Relaxed structures from a DFT study of the etch step *TiF + *O + HF(g) + H2O(g) → *TiF-F + *O-H + H2O(g) (HF splitting its H-F bond over TiF and O, with H2O as the proton's relay) on fluorinated rutile TiO2(110), with 5.2 terminal F and 5.2 bridging F per nm²

They can include metastable forms and reference structures, such as a clean host or a free molecule. Learned potentials proposed many of the starting structures, and made any amorphous part.

A slab (F13H13O72Ti36), relaxed in r2SCAN+rVV10 with the first 54 atoms held:
134
Lattice="10.9719 0 0 3.3121 10.4601 0 0 0 25" pbc="T T F"
H 0.694 0.504 6
H 3.074 2.247 6
H 5.455 3.991 6
H 7.836 5.734 6
H 10.216 7.477 6
H 12.597 9.221 6
H 6.2 1.511 6.433
O 2.484 1.582 6.391
O 4.865 3.325 6.391
H 8.581 3.255 6.433
H 10.962 4.998 6.433
O 7.245 5.068 6.391
H 2.371 6.741 6.433
O 9.626 6.812 6.391
H 4.751 8.485 6.433
O 12.007 8.555 6.391
H 7.132 10.228 6.433
O 3.415 10.298 6.391
O 6.676 0.872 7.001
O 9.057 2.615 7.001
O 11.438 4.358 7.001
O 2.846 6.102 7.001
O 5.227 7.845 7.001
O 7.608 9.588 7.001
Ti 0 0 8.27
Ti 5.486 0 8.27
O 9.032 0.152 8.27
O 4.321 1.591 8.27
Ti 2.381 1.743 8.27
Ti 7.867 1.743 8.27
O 11.413 1.895 8.27
O 6.701 3.335 8.27
Ti 4.761 3.487 8.27
Ti 10.247 3.487 8.27
O 2.822 3.639 8.27
O 9.082 5.078 8.27
Ti 1.656 5.23 8.27
Ti 7.142 5.23 8.27
O 5.202 5.382 8.27
O 11.463 6.821 8.27
Ti 4.037 6.974 8.27
Ti 9.523 6.973 8.27
O 7.583 7.125 8.27
O 2.871 8.565 8.27
Ti 6.417 8.717 8.27
Ti 11.903 8.717 8.27
O 9.964 8.869 8.27
O 5.252 10.308 8.27
O 6.676 0.872 9.538
O 9.057 2.615 9.538
O 11.438 4.358 9.538
O 2.846 6.102 9.538
O 5.227 7.845 9.538
O 7.608 9.588 9.538
O 2.429 1.722 10.282
O 4.776 3.458 10.294
O 7.184 5.216 10.29
O 9.551 6.953 10.291
O 11.928 8.683 10.278
O 3.333 10.449 10.254
O 8.62 0.727 11.499
Ti 6.702 0.843 11.497
O 10.997 2.456 11.532
Ti 3.596 2.596 11.459
Ti 9.051 2.626 11.494
O 7.131 2.736 11.544
O 2.415 4.191 11.493
Ti 11.496 4.312 11.48
O 4.805 5.943 11.522
Ti 2.854 6.108 11.516
Ti 8.348 6.073 11.506
O 7.179 7.688 11.522
Ti 5.261 7.81 11.497
O 9.563 9.441 11.508
Ti 7.623 9.575 11.524
Ti 13.073 9.576 11.546
Ti 1.122 0.782 11.607
O 4.763 0.994 11.582
O 9.533 4.482 11.573
O 11.916 6.228 11.558
Ti 10.727 7.823 11.632
O 3.313 7.954 11.556
O 5.707 9.712 11.564
Ti 5.958 4.338 11.7
O 7.155 5.215 12.836
O 9.55 6.993 12.829
O 11.897 8.784 12.85
O 3.327 10.391 12.752
O 2.337 1.754 12.862
O 4.772 3.466 12.85
O 9.034 2.557 13.499
O 11.534 4.349 13.486
O 2.913 5.969 13.515
O 5.284 7.795 13.515
O 7.711 9.528 13.528
O 6.762 0.82 13.551
H 3.293 9.151 14.015
Ti 10.249 3.556 14.538
O 2.93 8.441 14.597
Ti 2.291 1.704 14.711
O 9.13 5.054 14.733
Ti 4.148 6.842 14.653
O 11.543 6.776 14.731
Ti 8.82 10.428 14.717
O 4.32 1.51 14.84
Ti 7.827 1.797 14.764
O 11.313 1.969 14.816
O 6.771 3.267 14.824
O 5.228 5.341 14.817
Ti 12.59 5.334 14.782
O 7.639 7.105 14.838
Ti 6.379 8.776 14.777
O 5.472 10.262 14.763
O 2.82 3.567 14.933
Ti 7.204 5.255 14.938
Ti 9.545 7.039 14.9
O 10.051 8.915 14.871
Ti 4.687 3.399 14.969
Ti 12.029 8.908 14.962
O 9.136 0.254 15.258
F 9.163 2.671 16.008
F 11.406 4.371 15.981
F 2.892 6.137 16.015
F 5.262 7.777 16.011
F 7.698 9.52 16.048
F 6.648 0.89 16.056
Ti 10.747 0.945 16.381
F 9.657 6.885 16.647
F 12.103 8.436 16.647
F 1.684 1.444 16.661
F 4.864 3.433 16.715
F 7.211 5.158 16.688
F 3.536 9.779 16.798
F 10.255 1.549 17.931

A slab (F13H13O72Ti36), relaxed in r2SCAN+rVV10 with the first 54 atoms held:
134
Lattice="10.9719 0 0 3.3121 10.4601 0 0 0 25" pbc="T T F"
H 0.694 0.504 6
H 3.074 2.247 6
H 5.455 3.991 6
H 7.835 5.734 6
H 10.216 7.477 6
H 12.597 9.221 6
H 6.2 1.511 6.433
O 2.484 1.582 6.391
O 4.865 3.325 6.391
H 8.581 3.255 6.433
H 10.962 4.998 6.433
O 7.245 5.068 6.391
H 2.371 6.741 6.433
O 9.626 6.812 6.391
H 4.751 8.485 6.433
O 12.007 8.555 6.391
H 7.132 10.228 6.433
O 3.415 10.299 6.391
O 6.676 0.872 7.001
O 9.057 2.615 7.001
O 11.438 4.358 7.001
O 2.846 6.102 7.001
O 5.227 7.845 7.001
O 7.608 9.588 7.001
Ti 0 0 8.27
Ti 5.486 0 8.27
O 9.032 0.152 8.27
O 4.321 1.591 8.27
Ti 2.381 1.743 8.27
Ti 7.867 1.743 8.27
O 11.413 1.895 8.27
O 6.701 3.335 8.27
Ti 4.761 3.487 8.27
Ti 10.247 3.487 8.27
O 2.821 3.639 8.27
O 9.082 5.078 8.27
Ti 1.656 5.23 8.27
Ti 7.142 5.23 8.27
O 5.202 5.382 8.27
O 11.463 6.821 8.27
Ti 4.037 6.973 8.27
Ti 9.523 6.973 8.27
O 7.583 7.125 8.27
O 2.871 8.565 8.27
Ti 6.417 8.717 8.27
Ti 11.903 8.717 8.27
O 9.963 8.869 8.27
O 5.252 10.308 8.27
O 6.676 0.872 9.538
O 9.057 2.615 9.538
O 11.438 4.358 9.538
O 2.846 6.102 9.538
O 5.227 7.845 9.538
O 7.608 9.588 9.538
O 10.969 0.017 10.272
O 2.394 1.743 10.289
O 4.772 3.486 10.297
O 7.15 5.233 10.294
O 9.547 6.983 10.294
O 11.909 8.713 10.277
Ti 13.093 9.593 11.433
O 8.611 0.723 11.542
Ti 6.671 0.881 11.534
O 4.746 1.007 11.521
Ti 9.069 2.609 11.527
O 7.137 2.757 11.533
O 2.401 4.209 11.541
Ti 5.968 4.359 11.546
Ti 11.437 4.373 11.545
O 9.509 4.498 11.53
Ti 2.84 6.104 11.49
O 11.899 6.253 11.502
O 7.18 7.708 11.53
Ti 5.239 7.847 11.499
O 3.31 7.984 11.514
Ti 7.608 9.59 11.509
O 5.69 9.725 11.503
Ti 1.275 0.93 11.553
O 11.004 2.478 11.556
Ti 3.611 2.643 11.641
O 4.786 5.962 11.559
Ti 8.316 6.08 11.644
Ti 10.653 7.801 11.564
O 9.551 9.449 11.56
O 2.402 1.678 12.85
O 4.772 3.47 12.83
O 7.158 5.234 12.829
O 9.545 6.987 12.839
O 11.974 8.703 12.841
O 3.344 10.42 12.774
O 6.61 0.913 13.514
O 9.048 2.638 13.51
O 11.426 4.48 13.512
O 2.792 6.103 13.479
O 5.285 7.895 13.493
O 7.554 9.622 13.547
H 3.543 9.917 13.584
Ti 4.107 6.849 14.55
Ti 7.937 1.683 14.749
O 11.487 2.14 14.729
Ti 10.303 3.438 14.701
O 5.196 5.401 14.731
Ti 12.025 8.751 14.704
Ti 8.835 10.451 14.733
O 8.82 0.175 14.781
O 6.686 3.337 14.833
O 2.8 3.71 14.79
Ti 1.716 5.145 14.784
O 9.095 5.129 14.843
O 7.552 7.183 14.846
O 3.015 8.538 14.768
Ti 6.495 8.654 14.766
O 9.978 8.938 14.834
O 4.276 1.553 14.858
O 11.5 6.893 14.92
Ti 2.255 1.557 15.011
Ti 4.762 3.384 14.956
Ti 7.193 5.159 14.962
Ti 9.621 6.976 15.021
O 5.157 10.179 15.237
F 6.613 0.936 16.041
F 9.055 2.661 16.014
F 11.413 4.436 16.045
F 2.909 6.138 15.978
F 5.143 7.781 16.01
F 7.652 9.578 16.058
Ti 3.567 9.489 16.389
F 2.332 1.916 16.725
F 4.718 3.562 16.696
F 7.084 5.279 16.706
F 12.646 8.957 16.657
F 10.782 0.659 16.793
F 9.489 7.059 16.764
F 4.061 8.886 17.941

A slab (F13H13O72Ti36), relaxed in r2SCAN+rVV10 with the first 54 atoms held:
134
Lattice="10.9719 0 0 3.3121 10.4601 0 0 0 25" pbc="T T F"
H 0.694 0.504 6
H 3.074 2.247 6
H 5.455 3.991 6
H 7.835 5.734 6
H 10.216 7.477 6
H 12.597 9.221 6
H 6.2 1.511 6.433
O 2.484 1.582 6.391
O 4.865 3.325 6.391
H 8.581 3.255 6.433
H 10.962 4.998 6.433
O 7.245 5.068 6.391
H 2.371 6.741 6.433
O 9.626 6.812 6.391
H 4.751 8.485 6.433
O 12.007 8.555 6.391
H 7.132 10.228 6.433
O 3.415 10.299 6.391
O 6.676 0.872 7.001
O 9.057 2.615 7.001
O 11.438 4.358 7.001
O 2.846 6.102 7.001
O 5.227 7.845 7.001
O 7.608 9.588 7.001
Ti 0 0 8.27
Ti 5.486 0 8.27
O 9.032 0.152 8.27
O 4.321 1.591 8.27
Ti 2.381 1.743 8.27
Ti 7.867 1.743 8.27
O 11.413 1.895 8.27
O 6.701 3.335 8.27
Ti 4.761 3.487 8.27
Ti 10.247 3.487 8.27
O 2.821 3.639 8.27
O 9.082 5.078 8.27
Ti 1.656 5.23 8.27
Ti 7.142 5.23 8.27
O 5.202 5.382 8.27
O 11.463 6.821 8.27
Ti 4.037 6.973 8.27
Ti 9.523 6.973 8.27
O 7.583 7.125 8.27
O 2.871 8.565 8.27
Ti 6.417 8.717 8.27
Ti 11.903 8.717 8.27
O 9.963 8.869 8.27
O 5.252 10.308 8.27
O 6.676 0.872 9.538
O 9.057 2.615 9.538
O 11.438 4.358 9.538
O 2.846 6.102 9.538
O 5.227 7.845 9.538
O 7.608 9.588 9.538
O 2.418 1.753 10.283
O 4.773 3.472 10.284
O 7.156 5.22 10.281
O 9.549 6.969 10.279
O 11.907 8.695 10.275
O 3.333 10.456 10.261
O 8.619 0.727 11.532
Ti 6.706 0.842 11.502
O 4.761 1.003 11.548
O 11.002 2.472 11.521
Ti 3.597 2.612 11.536
Ti 9.062 2.625 11.498
O 7.143 2.745 11.548
Ti 11.462 4.33 11.497
O 9.527 4.489 11.546
O 4.791 5.961 11.542
Ti 2.855 6.112 11.507
O 7.168 7.701 11.547
Ti 5.242 7.828 11.489
Ti 10.757 7.851 11.516
O 3.312 7.976 11.524
O 9.553 9.444 11.537
Ti 7.61 9.601 11.489
O 5.699 9.722 11.521
Ti 1.178 0.84 11.587
O 2.413 4.217 11.555
Ti 5.983 4.357 11.579
Ti 8.364 6.111 11.59
O 11.903 6.229 11.558
Ti 13.158 9.618 11.625
O 4.769 3.485 12.811
O 7.165 5.223 12.814
O 9.536 6.968 12.81
O 11.938 8.72 12.835
O 3.346 10.452 12.763
O 2.368 1.719 12.868
O 6.696 0.856 13.527
O 9.094 2.587 13.523
O 11.461 4.306 13.53
O 2.864 6.165 13.539
O 5.202 7.891 13.518
O 7.601 9.604 13.512
Ti 6.514 8.585 14.624
Ti 7.873 1.742 14.688
Ti 10.202 3.55 14.75
O 9.137 5.045 14.744
Ti 12.616 5.287 14.673
O 7.595 7.126 14.733
Ti 5.398 0.123 14.751
O 4.334 1.565 14.76
Ti 2.264 1.874 14.827
O 6.71 3.307 14.757
O 2.799 3.693 14.775
O 5.219 5.395 14.795
O 11.497 6.8 14.769
Ti 3.944 7.151 14.794
Ti 11.843 8.807 14.843
O 9.964 8.88 14.789
O 9.017 0.204 14.896
Ti 4.751 3.57 14.884
Ti 7.107 5.182 14.894
Ti 9.572 7.001 14.877
O 2.928 8.617 14.923
O 11.349 1.842 14.994
O 5.333 10.272 15.11
Ti 10.821 0.109 15.786
F 6.652 0.894 16.023
F 8.944 2.754 16
F 11.454 4.385 16.016
F 2.849 6.1 16.026
F 5.334 7.751 16.002
F 7.647 9.537 16.009
H 5.551 10.256 16.063
F 2.462 1.765 16.615
F 4.767 3.439 16.636
F 7.226 5.232 16.642
F 9.513 6.933 16.63
F 11.982 8.716 16.62
F 10.047 0.923 17.121
F 3.999 9.651 17.072
